Simulation summary

DFT-r2SCAN predicts that CSnPb₂ (Pmn2₁, No. 31) (remark: doubtful: the cell and its end members may not have kept one structure) has an energy of mixing from CPb3 and CSn3 in the Pmmn structure of 36.65 meV/atom. OFR2 predicts that CSn₂Pb (Pmn2₁, No. 31) (remark: doubtful: it includes the strain energy of another functional's geometry) has an energy of mixing from CPb3 and CSn3 in the Pmmn structure of -13.35 meV/atom.